DFT results

Q: What does r2SCAN + Boltzmann transport with a constant mean free path give for hexagonal SrGaSn (space group P63/mmc) (r2SCAN-relaxed structure) (remark: not checked against measurements)?
A: The transverse orbital magnetoresistance Δρ/ρ at Bλ = 100 T nm (averaged over three axes) is 1.2 %, the transverse orbital magnetoresistance Δρ/ρ at Bλ = 1000 T nm (averaged over three axes) is 62 %, the ordinary (orbital) longitudinal magnetoresistance averaged over three axes at a field–mean-free-path product of 100 T nm is 0.26 % and the ordinary (orbital) longitudinal magnetoresistance averaged over three axes at a field–mean-free-path product of 1000 T nm is 7.3 %.

Task: estimate the RPBE on rescaled rev-vdW-DF2 geometries result for Br in place of one W atom 3.1 Å below the W(100) surface (remark: the same calculation in rev-vdW-DF2 missed its lab check on pure metals; reference state: run without spin, though it may be magnetic).
Answer: energy of segregation from the corresponding site 4.6 Å deep to this site (negative if favorable) -0.56 eV

Q: What does ωB97M-V//ωB97X-D3(BJ) give for the gas-phase dissociation SiBr(NMe2)3⁺ → SiBr(NMe2)2 + NMe2⁺ (remark: not checked against measurements; a ground state's spin is unsure; the ion is taken intact, though it has a lower isomer)?
A: The dissociation energy at 0 K is 5.40 eV.

Task: estimate the transition-state theory on r2SCAN+rVV10 result for the reaction MoF6 → MoF5* + F* (opening one of the surface's Si-N bonds) on amorphous Si3N4 with surface densities of 4.3 NH2 and 4.3 NH per nm² (1.16 nm² supercell, gas pressure 10 Pa) (remark: this method missed its lab check on sticking probabilities; its edge-sharing tetrahedra may be unusually reactive; one patch of a glass that a learned potential made; the slab has a lower form; with estimated vibrations).
Answer: Arrhenius activation energy referenced to the adsorbed state at 250 °C 0.57 eV, log10 A (s⁻¹), reaction from the adsorbed state, 250 °C 13.0, log10 of the forward rate constant from the adsorbed state (s⁻¹) at 250 °C 7.6, log10(k_rev/s⁻¹) at 250 °C 1.0 and lg(r_f / s⁻¹) per site, reverse reaction excluded, T = 250 °C 4.1

Q: What does LDA give for GaN (wurtzite), Yb content 25% of cation sites (unstressed, disorder represented by a single Ga36Yb12N48 quasirandom cell) (remark: not checked against measurements)?
A: The a-axis lattice parameter is 3.292 angstrom and the c-axis length is 5.203 angstrom.

Q: What does r²SCAN give for a Ga atom (with a share of the trapped electrons; neighbours O at 1.86, 1.87 and 1.92 Å; nearest metal Ga at 2.44 Å; 1.45 Å from the defect) at an O vacancy (charge 0; the missing O was bonded to 2 Ga and 1 Zn; nearest metals Ga at 1.5 Å, Ga at 1.6 Å, Zn at 1.9 Å, Zn at 3.1 Å and Ga at 3.7 Å) in low-density a-InGaZnO4 (ρ = 5.24 g/cm³) (remark: not checked against measurements; a learned potential made the glass; with the core hole its sign may differ)?
A: The initial-state Ga 1s core-level binding energy shift relative to the Ga average in the defect-free film is 0.29 eV and the ΔE_B(Ga 1s, initial state) with respect to the same site in the defect-free cell is 0.40 eV.

Q: What does LAK on r2SCAN geometries give for an H atom (of a hydroxyl; nearest O at 0.967 and 2.35 Å; its O has Ga at 2.00 Å (which has 3 O), Ga at 2.03 Å (5 O)) at interstitial H (charge -1; as a hydroxyl; nearest metals Ga at 2.5 Å, Ga at 2.5 Å, Zn at 2.6 Å, Zn at 2.7 Å and Ga at 3.1 Å) in Ga-Zn-O in the amorphous phase (Ga:Zn at. ratio 2:1) (remark: such values missed their lab check, which had only other elements; a learned potential made the glass; metals trap two of the electrons, and in HSE06 such forms are almost never as stable as charge +1; includes a lasting rearrangement of the glass)?
A: The ²H quadrupolar coupling constant (C_Q) is 0.296 MHz and the η (EFG) is 0.04.

Q: What does harmonic transition-state theory on RPBE//rev-vdW-DF2 give for the dissociation of COH* into OH* and C* on Ni-terminated δ-Ni2Si(100) (lattice parameters b < a < c)?
A: The log10 k_f(200 °C) in s⁻¹ is 0.5, the log10 k_f(300 °C) in s⁻¹ is 2.7, the log10 k_f(400 °C) in s⁻¹ is 4.2 and the log10 k_b (s⁻¹ per site, unit coverages) at 300 °C is 1.1.

Q: What does ωB97M-V/C-PCM//B3LYP-D4 give for the aqueous cleavage of the Si-O bond of Si(OH)2F-OSiH3 (a cluster model of SiO2) by acid hydrolysis with H3O⁺ (no further explicit waters, etchant at 1 mol/L, associative path) (remark: this method missed its lab check; with so few waters the separated reactants lie too high, so the etchant seems too reactive)?
A: The ΔG of the reactant complex vs. separated reactants (25 °C) is 1.8 kJ/mol, the ΔG‡(TS1) vs. separated reactants (Si–O formation + H transfer, 25 °C) is 66.8 kJ/mol, the Gibbs free energy of the intermediate (adduct) relative to the separated reactants at 25 °C is 35.8 kJ/mol, the ΔG of TS2 vs. separated reactants (Si–O cleavage, 25 °C) is 69.5 kJ/mol and the ΔG of the product complex vs. separated reactants (25 °C) is 23.9 kJ/mol.

Task: estimate the HSE06-D3(BJ)//r2SCAN+rVV10 result for the etch step *In + *PH2 + HF(g) → *In-F + PH3(g) (HF turning PH2 into PH3; once the site has reacted with 1 HF) on InP(100)-(2×2), ending in P dimers with one H each (in-plane supercell area: 1.39 nm2) (remark: not checked against measurements; its electronic state is in doubt).
Answer: net reaction energy including product desorption, relative to the separated reactants 2.54 eV

Task: estimate the r2SCAN with HSE06 band edges + a polaron self-interaction correction result for La on Al's site in wurtzite AlN (space group P63mc).
Answer: zero-phonon transition energy for electron capture by the q = +1 defect 4.70 eV, relaxation energy E_rel (electron capture, initial charge +1) 0.68 eV, mean phonon energy E_ph for capture of an electron by the +1 charge state 69 meV, Huang–Rhys factor S (lower bound, electron capture, q = +1) 9.8, classical barrier for nonradiative electron capture in the +1 charge state 5.92 eV and emission bandwidth at 300 K for electron capture by a center of charge +1 0.55 eV

Q: What does ωB97M-V/SMD//B3LYP-D4 give for the third transition structure along the Si–N scission pathway for the aqueous reaction of H3PO4 with silicon nitride modeled as a Si(NH2)2F-NHSiH3 cluster (6 further explicit waters, etchant at 1 mol/L, associative path; at this point: Si-O forms)?
A: The Wiberg bond index of the Si–N bond to the leaving group is 0.80, the IAO partial charge of the central Si is 1.83 e, the IAO atomic charge on the departing N atom is -1.19 e and the Wiberg bond index of the forming Si–O bond is 0.05.

Task: estimate the r2SCAN ΔSCF on r2SCAN+rVV10 geometries result for an O atom (bonded to S, and to Ru of the surface; one of 2 alike) of intact adsorbed MeSO3H on clean Ru(0001) (θ = 0.99 nm⁻²) (remark: not checked against measurements; at best metastable, as a reacted form is lower).
Answer: core-level O 1s binding-energy shift (relative to O bonded to S in gaseous MeSO3H, after adding the adsorbate-free surface's work function) -0.61 eV, initial-state part of the O 1s shift (relative to O bonded to S in gaseous MeSO3H, after adding the adsorbate-free surface's work function) 2.14 eV and final-state (screening) part of the O 1s shift (relative to O bonded to S in gaseous MeSO3H, after adding the adsorbate-free surface's work function) -2.75 eV

Q: What does RPBE//rev-vdW-DF2 give for the reaction Ti(N(CH3)2)4* → Ti(N(CH3)2)3* + N(CH3)2* on Si-terminated C54-TiSi2(111) precovered with 8.8 Cl per nm² (1.82 nm² cell) (remark: the surface itself rearranges; the layer rearranges into a higher form than its reference, and a lower one may exist; may include a further rebuilding of the surface; any barrier to entering the layer is left out; only an estimate, as no saddle converged)?
A: The apparent activation energy relative to the gas-phase reactant is 2.46 eV.

Task: estimate the rev-vdW-DF2//r2SCAN+rVV10 result for the reaction SnH2* → SnH* + H* (decomposition of an adsorbed fragment; the group's H moves to a surface Si atom that is two bonds from its site) bridging the two atoms of one dimer (Si and Si) on otherwise unpassivated Si(001)-(2×1) (2.36 nm² simulation cell) (remark: r2SCAN+rVV10 missed its lab check on barriers; the path was followed in a higher electronic state).
Answer: forward activation energy 0.45 eV and reverse activation energy 1.09 eV

Task: estimate the a mean-field microkinetic model on RPBE//rev-vdW-DF2 (worse than guessing on published processes) result for the CpMo(CO)2(allyl)/(CH3)2NNH2 thermal ALD process for Mo on Mo(110) (doses: 10 Pa for 2 s then 100 Pa for 10 s, with 5 s purges) (remark: this model missed its lab check; the precursor already loosens a ligand as it lands; the model has no sink for the precursor's carbon, so any that stays limits growth; no growth of Mo, with solid C favoured; that may be false, as this functional puts deposition too far uphill).
Answer: net Mo atom uptake per ALD cycle at 100 °C 0.00 atoms/nm², net Mo atom uptake per ALD cycle at 200 °C 0.00 atoms/nm², net Mo atom uptake per ALD cycle at 300 °C 0.00 atoms/nm² and net Mo atom uptake per ALD cycle at 400 °C 0.00 atoms/nm²

Q: What does rev-vdW-DF2 give for Rh(111) with adsorbed HN(CH3)2 (remark: this method missed its lab check)?
A: The ΔE_ads (negative for stable adsorption) is -1.40 eV and the formation energy relative to CH4(g), NH3(g) and H2(g) is 0.49 eV.

Task: estimate the r2SCAN+rVV10 result for the reaction [C6H6N]* + MoO2Cl2 → Cl* + [C6H6N]MoO2Cl at a full inhibitor layer of aniline (bound by aniline + OH* → C6H6N* + H2O; 4.2 per nm²), less one molecule per cell, on amorphous HfO2 with 6.7×10¹⁴ OH/cm² (1.19 nm² periodic slab model) (remark: not checked against measurements; in the adsorbed product the ligand only bridges to the surface; one patch of a glass that a learned potential made).
Answer: reaction energy from the separated reactants to the adsorbed products -0.33 eV

Task: estimate the r²SCAN result for interstitial N in orthorhombic Al3Ni (space group Pnma) (remark: not checked against measurements).
Answer: formation energy relative to the most stable N site in the extreme Al-rich limit, where a native defect has zero formation energy 0.81 eV, formation energy relative to the most stable N site in the extreme Ni-rich limit, where a native defect has zero formation energy 0.00 eV and formation energy above that of the most favorable N site, for chemical potentials at the middle of their allowed range 0.00 eV

Task: estimate the r2SCAN+rVV10 result for a gain peak (mostly the O-H stretch of weakly hydrogen-bonded OH bonded to Si; the highest in wavenumber of 4 such) in the infrared difference spectrum (after less before, reacting groups only, field normal to the surface, 20 cm-1 line width) of the step O-H* + MoOCl4 → O-MoOCl3* + HCl on SiO2(101) (α-cristobalite, 4.9 single silanols/nm²) (slab model with a cell area of 1.6 nm²) (remark: not checked against measurements; the product may have lower forms).
Answer: gain in integrated IR intensity per cell, taken as that of one line of matching height 82 km/mol

Q: What does harmonic transition-state theory on RPBE//rev-vdW-DF2 give for cleavage of hydrogen from surface-bound SiHF, with SiF and H both staying adsorbed, on tetragonal MoSi2(112) terminated by silicon (remark: the surface itself rearranges)?
A: The log10 k_f(200 °C) in s⁻¹ is 5.3, the log10 k_f(300 °C) in s⁻¹ is 6.5, the log10 k_f(400 °C) in s⁻¹ is 7.4 and the log10 k_b (s⁻¹ per site, unit coverages) at 300 °C is 5.0.

Q: What does PBEsol give for Hf0.5Zr0.5O2:Sr (Pca2₁, 3.12% cation-site substitution, 1.56% of O sites vacant for charge balance) (at zero stress, single quasirandom Zr16Hf15SrO63 supercell without domain walls, tensor axes: 1 long axis, 3 along P (P = 0 in fluorite)) (remark: not checked against measurements)?
A: The C44 is 83 GPa, the C55 is 80 GPa and the C66 is 113 GPa.

Q: What does r²SCAN give for a Li-for-Ga substitution in zinc-blende gallium(III) arsenide (most stable configuration of each charge state)?
A: The diagonal component of the isotropic elastic dipole tensor, P_11 = P_22 = P_33 (charge state -2, E_F at VBM, positive for lattice expansion) is -0.1 eV.

Task: estimate the r2SCAN+rVV10 result for polar orthorhombic (Pca21) ZrO2 with N on 3.12% of the anion sites and F on 3.12% of the anion sites (stress-free, Zr32O60N2F2 cell).
Answer: mean Born dynamical charge of Zr 5.34 e, mean Born dynamical charge of O -2.68 e, mean Born dynamical charge of N -3.25 e and mean Born dynamical charge of F -1.62 e

Q: What does r²SCAN give for an In atom (bonded to 5 O; 3.20 Å from the defect) at an O vacancy holding one H (charge +1; as H on metal; the missing O was bonded to 2 In and 1 Ga; nearest metals Ga at 2.0 Å, In at 2.4 Å, In at 2.7 Å, In at 3.1 Å and In at 3.3 Å) in amorphous oxide with a metal composition of In:Ga:Zn = 10:1:1 (remark: not checked against measurements; a learned potential made the glass; without the cell's charged background, about 0.2 eV higher per unit of positive charge; with the core hole its sign may differ)?
A: The initial-state In 1s core-level binding energy shift relative to the In average in the defect-free film is 0.21 eV and the ΔE_B(In 1s, initial state) with respect to the same site in the defect-free cell is 0.12 eV.

Task: estimate the LAK on r2SCAN geometries result for an O atom (bonded to 1 In and 3 Zn; 3.25 Å from the defect) at an O vacancy holding one H (charge +1; as H on metal; the missing O was bonded to 1 In and 3 Zn; nearest metals Zn at 1.9 Å, Zn at 2.0 Å, Zn at 2.2 Å, In at 2.4 Å and Zn at 3.0 Å) in In-Zn-O in the amorphous phase (In:Zn at. ratio 1:1) (remark: such values missed their lab check; a learned potential made the glass).
Answer: ¹⁷O quadrupole coupling C_Q (eQV_zz/h) -2.07 MHz

Task: estimate the HSE06 result for Sc on In's site in bixbyite In2O3 (space group Ia-3) (on the In site with 6 O neighbours at a mean 2.19 Å, net spin 1 μB at charge +1 and 0 μB at charge 0) (remark: from an extrapolated curve; such values missed their lab check).
Answer: reorganisation energy λ for q = +1, starting at the q = 0 equilibrium geometry 0.78 eV and dimensionless Huang–Rhys coupling constant S for the defect relaxing in charge state +1 from its charge 0 geometry 25

Q: What does ωB97X-D3(BJ) give for the reactant complex of the gas-phase reaction MoO2Br2 + Si(OH)3(Si(OH)3) → Mo(OSi(OH)3)2Br2 (singlet; second reactant: a molecular model of an oxygen vacancy, which is an Si-Si bond; surface modeled: silica)?
A: The internuclear distance R(Si-Si) of the bond that undergoes scission is 2.33 angstrom, the Mayer index for the Si–Si bond that undergoes scission is 0.87, the r(Si–O) for the shorter of the bonds formed in the reaction is 3.06 angstrom, the Si-O Mayer index, shorter of the reaction's new bonds is 0.00, the Si–O distance for the longer bond formed in the reaction is 3.58 angstrom and the Mayer bond order (MBO) of the longer Si–O bond made in the reaction is 0.00.

Task: estimate the r2SCAN-D4//ωB97X-D3(BJ) result for the gas-phase oxidative addition Rh(Me-amd)(CO) + NH3 → RhH(Me-amd)(NH2)(CO) (Me-amd: N,N'-dimethylacetamidinate) (remark: the same calculation in ωB97M-V missed its lab check on transition metals' reaction enthalpies; a species has a lower, rearranged form).
Answer: enthalpy change of the reaction at 298 K -60.4 kJ/mol

Q: What does ωB97M-V//ωB97X-D3(BJ) give for the gas-phase dissociation Y(tBu)Cl2⁺ → Y(tBu)Cl + Cl⁺ (remark: not checked against measurements)?
A: The dissociation energy at 0 K is 11.16 eV.

Q: What does ωB97X-D3(BJ) give for gaseous BH3(NCMe)⁻ (doublet, anion of: (acetonitrile)trihydridoboron)?
A: The vibrational zero-point energy is 2.014 eV.

Q: What does r2SCAN+rVV10 on rescaled rev-vdW-DF2 geometries give for In substituting for one Si atom at a depth of 3.0 Å in Si-terminated NiSi2(111) (remark: the same calculation in rev-vdW-DF2 missed its lab check on pure metals)?
A: The In-on-Si defect formation energy E_f (chemical potentials: gas-phase InH3 − 3/2 H2 for In, elemental solid for Si) is -1.21 eV and the energy of segregation from the corresponding site 4.6 Å deep to this site (negative if favorable) is -0.06 eV.